First-principles data

Q: What does PBEsol at r²SCAN's lattice give for the (Hᵢ + Hᵢ) complex in ferroelectric orthorhombic hafnium oxide (charge 0, C1 symmetry, local vibrational mode: the highest of 4, mainly a stretch of H-H)?
A: The harmonic frequency is 3896 1/cm.

Q: What does HSE06-D3(BJ)//r²SCAN+rVV10 give for the reaction O-H* + HfCp2Me2 → O-Hf(C5H5)2Me* + CH4 (HfCp2Me2 = bis(cyclopentadienyl)dimethylhafnium) at a full inhibitor layer of butylphosphonic acid (bound by BuPO3H2 + OH* → PC4H10O3* + H2O; 3.4 per nm²), less one molecule per cell, on a-SiO₂ (4.1 OH/nm²) (1.45 nm² cell) (remark: not checked against measurements; a spectator ligand has slipped on or left its metal; one patch of a glass that a learned potential made; the slab has a lower form)?
A: The ΔE_r for forming the adsorbed products from the non-interacting reactants is -0.87 eV and the ΔE, separated reactants → separated products is -1.18 eV.

Task: estimate the LAK on r²SCAN geometries result for an O atom (bonded to 1 In and 2 Ga at 1.81 to 2.20 Å) in InGaZnO₄ (amorphous, low density, 5.24 g/cm³) (defect-free, quenched sample 4) (remark: such values missed their lab check; a learned potential made the glass).
Answer: ¹⁷O quadrupole coupling C_Q (eQV_zz/h) 4.82 MHz

Q: What does r²SCAN+rVV10//rev-vdW-DF2 give for the loss of one H atom from adsorbed CH₃OH to the Mo(110) surface, leaving CH₂OH* and H*, at a fluorine precoverage of 7.1 atoms per nm² (1.12 nm² cell) (remark: the same calculation in rev-vdW-DF2 missed its lab check on clean surfaces' barriers; the barrier may be too high, as the path starts above the reactants' lowest state; the layer rearranges into a higher form than its reference, and a lower one may exist)?
A: The forward barrier E_a,fwd, referenced to the adsorbed reactant is 1.03 eV and the transition-state energy relative to that on the clean surface, both referenced to the gas phase is 0.17 eV.

Q: What does rev-vdW-DF2//r²SCAN+rVV10 give for the reaction RuCp2 → C10H9Ru* + H* (by C-H scission; RuCp2 = bis(cyclopentadienyl)ruthenium) at a full inhibitor layer of (dimethylamino)trimethylsilane (bound by SiMe3(NMe2) → SiC5H14N* + ½ H2; 1.9 per nm²), less one molecule per cell, on bare Ru(0001) surface (1.57 nm² cell) (remark: not checked against measurements; other bonds change too; the inhibitors move aside, over an unknown barrier)?
A: The transition-state level, with the zero of energy at the separated reactants is -1.57 eV, the ΔE_TS = E_TS(with inhibitor) − E_TS(without inhibitor), best site on each surface is 0.14 eV and the ΔE_r for forming the adsorbed products from the non-interacting reactants is -2.01 eV.

Task: estimate the HSE06 ΔSCF on r²SCAN geometries result for the (O_As + As_Ga) complex in zinc-blende gallium arsenide (F4̄3m, cubic) (charge +1, atom: As with 3 As at 2.48 Å and 1 O at 3.11 Å, part of the defect) (remark: such values missed their lab check; one k-point can split like atoms by about 0.3 eV).
Answer: change in arsenic 3d binding energy from its perfect-crystal value 1.29 eV

Task: estimate the r²SCAN+rVV10 result for Cr-for-Te substitution in a freestanding 2H-phase MoTe₂ monolayer (remark: a lower bound, as the guest's own compounds aren't counted; not checked against measurements).
Answer: defect formation energy in the neutral charge state, Mo-rich limit, bulk bcc Cr as the Cr reservoir 2.93 eV and defect formation energy in the neutral charge state, Te-rich limit, bulk bcc Cr as the Cr reservoir 3.26 eV

Q: What does HSE06 on r²SCAN geometries give for the I1-type BSF on (0001) in aluminum nitride (AlN) (P6₃mc, hexagonal) (under 3% compressive strain along the plane's normal, counting the work against that constant stress) (remark: not checked against measurements)?
A: The planar fault energy is 173 mJ/m².

Q: What does r²SCAN molecular dynamics give for the recoil ejection of SiF2 from the surface of Si(100)-(2×1), with one H on each dimer atom, then modified (added HF: 1.7 per nm²) (kick along the outward normal to the group SiF2 as a whole, which has 2 Si-Si bonds to the surface and whose Si lies 1.38 Å below the highest atom, 1.18 nm² cell at 0 K, one trajectory after a recoil of 5.86 eV)?
A: The force on SiF₂ at 13.3 fs (positive back toward the surface) is 2.89 eV/Å, the force on SiF₂ at 26.8 fs (positive back toward the surface) is 3.44 eV/Å, the force on SiF₂ at 46.3 fs (positive back toward the surface) is 3.23 eV/Å, the force on SiF₂ at 77.8 fs (positive back toward the surface) is 1.44 eV/Å, the force on SiF₂ at 136.3 fs (positive back toward the surface) is -0.07 eV/Å and the force on SiF₂ at 200.8 fs (positive back toward the surface) is 0.05 eV/Å.

Task: estimate the transition-state theory on rev-vdW-DF2//r²SCAN+rVV10 result for the reaction Mo(NtBu)2(NMe2)2 → Mo(NtBu)2(NMe2)* + NMe2* (Mo(NtBu)2(NMe2)2 = bis(tert-butylimido)bis(dimethylamido)molybdenum) at a full inhibitor layer of trimethoxy(propyl)silane (bound by Si(nPr)(OMe)3 → SiC5H13O2* + CH2O* + ½ H2; 2.0 per nm²) on bare W(110) surface (1.48 nm² cell, gas at 10 Pa) (remark: not checked against measurements; the inhibitors move aside, over an unknown barrier; with estimated vibrations).
Answer: Arrhenius activation energy of the reaction from the adsorbed state at 250 °C 3.40 eV, log10 of the forward rate constant from the adsorbed state (s⁻¹) at 250 °C -23.5 and log10 γ (γ = reaction probability per collision) at 250 °C -37.0

Q: What does harmonic transition-state theory on optB88-vdW//rev-vdW-DF2 give for the elementary step CH₂C(CH)O* + * → CH₂CO* + CH* on Ir(111) (remark: the same calculation in rev-vdW-DF2 missed its lab check on barriers)?
A: The log10(k_f/s⁻¹) at 200 °C is 8.3, the log10(k_f/s⁻¹) at 300 °C is 9.1, the log10(k_f/s⁻¹) at 400 °C is 9.7 and the lg(k_rev/s⁻¹) at 300 °C, site-normalised, unit coverages is 3.5.

Q: What does r²SCAN+rVV10 give for isolated Sn atom on free-standing monolayer octahedral (1T) PtSe₂ with one Pt site vacant (where it lands from below) (remark: this method missed its lab check; the atom pulls one of the sheet's from its place)?
A: The height above the mid-plane of the sheet is -1.78 Å.

Q: What does rev-vdW-DF2//r²SCAN+rVV10 give for the reaction O-[C4H12NSi]* + HfCl4 → O-HfCl3* + [C4H12NSi]Cl* at a full inhibitor layer of (dimethylamino)trimethylsilane (bound by SiMe3(NMe2) → SiC4H12N* + CH3*; 0.9 per nm²) on bare amorphous Al2O3 (1.11 nm² cell) (remark: not checked against measurements; from a constrained structure, not a true saddle; one patch of a glass that a learned potential made)?
A: The transition-state level, with the zero of energy at the separated reactants is 0.27 eV and the activation barrier relative to the adsorbed state is 2.36 eV.

Q: What does scalar-relativistic LDA give for an isolated neutral Na–Cs atom pair (lowest electronic state found, relative to the separate atoms) (remark: not checked against measurements)?
A: The pair potential V(r) at r = 0.6 Å is 676.2 eV, the pair potential V(r) at r = 0.7 Å is 418.2 eV, the pair potential V(r) at r = 0.8 Å is 258.7 eV, the pair potential V(r) at r = 0.9 Å is 163.2 eV, the pair potential V(r) at r = 1 Å is 106.7 eV and the pair potential V(r) at r = 1.1 Å is 72.64 eV.

Q: What does r2SCAN give for Heᵢ in copper dialuminide (CuAl₂) (I4/mcm, tetragonal) (most stable site, He next to 2 Al, host Al displaced off the lattice sites) (remark: rough, from a coarse k-mesh)?
A: The defect relaxation volume is 13.6 Å^3.

Q: What does dielectric-dependent range-separated hybrid r²SCAN give for a vacancy–adatom pair (V_Mo with an adjacent H adatom) in isolated single-layer 2H-MoSe₂ (remark: such values missed their lab check)?
A: The (-/2-) level relative to the valence band maximum is 2.26 eV, the (-/2-) level's depth below the conduction band minimum is 0.17 eV and the CTL (-1/-2) w.r.t. vacuum is -3.72 eV.